Simulation summary

Calculations on InGa2Al2As5 (Cm) with PET-OMAD-S (machine-learned potential) (remark: without LO-TO splitting) yield a top zone-centre optical mode of 351 1/cm.